Simulation summary

- Rb2NaP in P63/mmc, -1.5% biaxial strain in the (0001) plane: DFT (PBEsol) lowest optical phonon at the zone centre (negative if imaginary) 49.18 cm⁻¹
- V3Cu4 in P6/mmm: HISS volume 13 Å³ per atom
- TiNbSnC in P63mc: DFT-LDA density of states within about 0.2 eV of the Fermi level 0.535 states/eV per atom
- SrCaNi2C2 in Fmmm: r2SCAN meta-GGA density 4.434 g/cm³, mean distance to the nearest neighbour 2.078 Å, lattice constant a 7.204 Å, lattice constant b 7.210 Å, lattice constant c 15.52 Å, mean distance from Ca to its 4 nearest neighbours 2.617 Å